reduced-density amorphous InGaZnO4 (ρ = 5.24 g cm⁻³), O atom (bonded to 2 In and 2 Zn; 3.94 Å from the defect) at an O vacancy holding one H (charge -1; as H on metal; the missing O was bonded to 2 In and 2 Zn; nearest metals Zn at 2.1 Å, In at 2.2 Å, In at 2.3 Å, Zn at 2.3 Å and Ga at 3.4 Å) by DFT-r2SCAN (remark: such values missed their lab check; a learned potential made the glass; it may ionize in a larger cell; metals trap two of the electrons, and in HSE06 such forms are almost never as stable as charge +1) → ¹⁷O quadrupolar coupling constant C_Q 4.64 MHz, EFG asymmetry parameter η 0.36
Mg/V co-substituted wurtzite AlN with cation-site fractions of 25% Mg and 12.5% V, stress-free, one quasi-random Al30Mg12V6N48 cell, single domain by DFT-HSE06 (remark: not checked against measurements) → stiffness tensor element c11 317 GPa, stiffness tensor element c12 127 GPa, stiffness tensor element c13 111 GPa, stiffness tensor element c33 251 GPa, stiffness tensor element c44 95 GPa
hydroxylated α-cristobalite SiO2(101) with 4.9 single silanols per nm², reaction O-H* + SiMe3Cl + NH3 → O-SiMe3* + NH3·HCl (first ligand exchange), 1.63 nm² cell by r2SCAN+rVV10 (remark: not checked against measurements) → co-adsorption energy of both molecules before reaction, negative if bound -1.23 eV, reaction energy from separated reactants to adsorbed products, before desorption -1.79 eV
the reaction Ni(Me-amd)* → Ni* + Me-amd* on Si-terminated NiSi2(111), Me-amd: N,N'-dimethylacetamidinate by rev-vdW-DF2 (remark: this method missed its lab check; a much lower path may exist) → activation energy from the adsorbed reactant 1.28 eV
amorphous gallium zinc oxide with an atomic Ga:Zn ratio of 1:1, Ga atom (with a share of the trapped electrons; neighbours O at 1.87, 1.94 and 2.11 Å; nearest metal Zn at 2.39 Å; 1.45 Å from the defect) at an O vacancy (charge 0; the missing O was bonded to 1 Ga and 2 Zn; nearest metals Ga at 1.4 Å, Zn at 1.6 Å, Zn at 2.2 Å, Ga at 3.1 Å and Ga at 3.5 Å) by DFT-r2SCAN (remark: a learned potential made the glass) → ns(defect) − ns(no defect) within the same atom's sphere 0.14
rearranged configuration of clean monoclinic HfO2(001) after HCl adsorption at 2.8 molecules/nm², removal of one surface atom as H2O(g), 1.05 nm² cell by r2SCAN+rVV10 (remark: not checked against measurements; an upper bound) → removal energy at the easiest site found, with any ligands taken from the surface 1.99 eV
gaseous Co(OAc)2 by PBE0-D3(BJ) → μ 0.12 D, energy of the highest occupied molecular orbital -7.89 eV, calculated frontier orbital energy gap 6.02 eV, ZPVE 269.7 kJ/mol, absolute entropy at 298 K (standard state) 448 J/(mol K), harmonic wavenumber of the strongest infrared band 1525 1/cm
Ni adatom on free-standing 1H-MoS2 monolayer with a θ = 21.8° 5-7 tilt GB featuring Mo-Mo bonds, where it lands by r2SCAN+rVV10 → Bader charge on the Ni atom 0.10 e, atomic moment of nickel by Hirshfeld analysis 0.06 μ_B, total magnetization 0 μ_B, nearest-neighbour Ni–S distance 2.16 Å, nearest-neighbour Ni–Mo distance 2.48 Å
amorphous In-Ga-Zn oxide (In:Ga:Zn = 4:2:3), O atom (bonded to 2 In, 1 Ga and 1 Zn; 2.28 Å from the defect) at an O vacancy (charge 0; the missing O was bonded to 2 In and 2 Ga; nearest metals Ga at 1.5 Å, Ga at 1.9 Å, In at 2.4 Å, In at 2.5 Å and Zn at 3.5 Å) by DFT-r2SCAN (remark: such values missed their lab check; a learned potential made the glass; it may ionize in a larger cell) → ¹⁷O quadrupolar coupling constant C_Q 2.19 MHz, EFG asymmetry parameter η 0.36
hydroxylated monoclinic ZrO2(-111), with 2.3 terminal OH, 2.3 bridging OH and 2.3 H2O per nm², band of the scissor of OH2 bonded to Zr (3 modes per cell), 1.3 nm² cell by r2SCAN+rVV10 (remark: such values missed their lab check in r2SCAN+rVV10) → intensity-weighted band centre (harmonic) 1660 1/cm, harmonic frequency with H replaced by D 1209 1/cm
Si vacancy near the interface of coherently strained Si0.75Ge0.25 on a Si(001) substrate, 2.1 Å into the Si0.75Ge0.25 from interface 1, at a site bonded to 4 Si by DFT-HSE06 (remark: one site in one model; one charge is only metastable; a nearby site is lower; a lower state of another sort isn't counted; this method missed its lab check) → (+1/0) charge transition level above the Si VBM 0.05 eV, distance of the (+1/0) trap level below EC of Si 1.08 eV
polar Pca2₁ phase of HfO2 with 50 cat.% Zr, stress-free, one quasi-random Hf16Zr16O64 cell, uniform polarization reversal with oxygen crossing the cation planes, through Pbcm by r2SCAN+rVV10 (remark: this method missed its lab check; real films switch at far lower fields) → intrinsic Ec from the steepest slope of the path (forward) 15.5 MV/cm, theoretical intrinsic coercivity from the steepest slope of the polarization-reversal path, backward 15.6 MV/cm
OH-terminated 4H-SiC(0001) (one OH per surface Si atom), reaction OH* + BuSH → SBu* + H2O (BuSH = butanethiol), 0.98 nm² cell, gas at 10 Pa by transition-state theory on HSE06-D3(BJ)//r2SCAN+rVV10 (remark: r2SCAN+rVV10 missed its lab check on sticking probabilities; a higher saddle may lie on the way; on the hexagonally stacked one of this polytype's two terraces) → log10 of the net rate per site in s⁻¹ at 150 °C, for this reaction in the absence of competing ones -34.6, log10 of the net rate per site in s⁻¹ at 250 °C, for this reaction in the absence of competing ones -28.4, log10 of the net rate per site in s⁻¹ at 350 °C, for this reaction in the absence of competing ones -24.3, log10 of the net rate per site in s⁻¹ at 450 °C, for this reaction in the absence of competing ones -21.2
Ti5Si3 in P63/mcm, O migration by the interstitial mechanism, in the slowest direction, within the (001) plane by r2SCAN + harmonic transition-state theory (remark: not checked against measurements) → log10 of the diffusion coefficient in m²/s at 100 °C -70.4, log10 of the diffusion coefficient in m²/s at 400 °C -41.5, log10 of the diffusion coefficient in m²/s at 800 °C -28.1, diffusion Ea (local Arrhenius slope, 400 °C) 4.80 eV, log10 D0 (D0 in m²/s, T = 400 °C) -5.5
clean W(110) surface, (cyclopentadienyl)tris(dimethylamido)hafnium adsorbed on a full inhibitor layer of diethyl sulfide (bound by Et2S → C2H5S* + C2H5*; 2.7 per nm²), less one molecule per cell,, 1.48 nm² cell, gas at 10 Pa by transition-state theory on optB88-vdW//r2SCAN+rVV10 (remark: not checked against measurements; the inhibitors move aside, over an unknown barrier; with estimated vibrations) → lg θeq for molecular adsorption at 250 °C, with no reactions considered -7.7
gas-phase dissociative electron attachment e⁻ + ZrCp(OH)3 → ZrCp(OH)2 + OH⁻ by r2SCAN-D4//ωB97X-D3(BJ) (remark: not checked against measurements) → 0 K thermochemical limit for the reaction 3.33 eV